A Li-on-Pd substitution in PdTl2 [I4/mcm] (1/8 substitution) was studied in PET-OMat-S (machine-learned potential), where its substitution energy E_sub equals -0.12 eV. Within BEEF-vdW, a Hf-on-W substitution (site 1 of 2) in ordered W1.5Mo1.5Al [Pmm2] (1/12 substitution) (remark: doubtful: it includes the strain energy of another functional's geometry) is found to have a substitution energy E_sub of -0.13 eV. Within vdW-DF2, a Ti-on-Cr substitution in MgCr2Te4 [I41/amd] (1/8 substitution) (remark: doubtful: it includes the strain energy of another functional's geometry) is found to have a substitution energy E_sub of -1.06 eV. Within MS2, an Ag-on-Ge substitution (next to 6 Pd and 3 Ti) in TiPdGe [P-62m] (1/9 substitution) (remark: doubtful: it includes the strain energy of another functional's geometry) is found to have a substitution energy E_sub of 2.31 eV. A Rh-on-Ti substitution in AlB2-type TiB2 (1/8 substitution) was studied in LDA (remark: doubtful: it includes the strain energy of another functional's geometry), where its substitution energy E_sub equals 4.23 eV. Within r2SCAN+rVV10+SOC, a Mg-on-In substitution (4-fold site) in Ni3In7 [Im-3m] (1/28 substitution) (remark: doubtful: it includes the strain energy of another functional's geometry) is found to have a substitution energy E_sub of 0.06 eV. Within WC, a Sb-on-Fe substitution in Fe2Al3Si [Fd-3m] (1/8 substitution) (remark: doubtful: it includes the strain energy of another functional's geometry) is found to have a substitution energy E_sub of 3.96 eV. Within HSE06, a Cr-on-Co substitution in Co3NiAs3S5 [R3] (1/6 substitution) is found to have a substitution energy E_sub of 0.42 eV. Mn substituting for Ir (8-fold site) in Hf4Ir3Cu [I4/mmm] (1 in 12) was studied in PBEsol (remark: doubtful), where its substitution energy E_sub equals 1.21 eV. Within HSE06, Ga substituting for Zn in Ir3Zn [I4/mmm] (1 in 8) is found to have a substitution energy E_sub of -0.66 eV. A N-on-O substitution (site 2 of 5) in SiO2 [Cmc21] (1/16 substitution) was studied in LDA (remark: doubtful: it includes the strain energy of another functional's geometry), where its substitution energy E_sub equals 5.57 eV. Within r2SCAN, a Cu-on-Co substitution in BaGd2CoO5 [Immm] (1/4 substitution) (remark: doubtful) is found to have a substitution energy E_sub of 0.69 eV. A Sn-on-Bi substitution in Ba2In2Bi2P [C2/m] (1/8 substitution) was studied in PBEsol (remark: doubtful), where its substitution energy E_sub equals 0.11 eV. Substitutional As in Cu [Fm-3m] (1/27 substitution) was studied in r2SCAN (remark: doubtful), where its substitution energy E_sub equals 0.32 eV. Within PET-OMat-S (machine-learned potential), a Mn-on-W substitution (site 1 of 2) in MgW4Ir5 [P4/mmm] (1/16 substitution) is found to have a substitution energy E_sub of 0.12 eV. A Lu-on-Y substitution in Ba2YB2O6Cl [P21/m] (1/4 substitution) was studied in PET-OMat-S (machine-learned potential), where its substitution energy E_sub equals -0.13 eV.